First-principles data

According to HSE06-D3(BJ)//r2SCAN+rVV10, a neutral S atom on Si's site in H-covered Si(001)-2×1, strained by −3.0% in its plane (2.22 nm² cell) (remark: r2SCAN+rVV10 missed its lab check; a carrier lies partly on the slab's underside; a state is metallic, and so sensitive to the k-mesh; its electronic state is in doubt) has a segregation energy from the ninth atomic layer to the top atomic layer, with that site's H gone to the gas as ½ H2 (negative if favourable) of -1.36 eV.